Calculated properties

Task: estimate the DFT (LDA) result for LaLu2Ga2 (space group Fmmm).
Answer: density of states within about 0.4 eV of the Fermi energy 0.873 states/eV per atom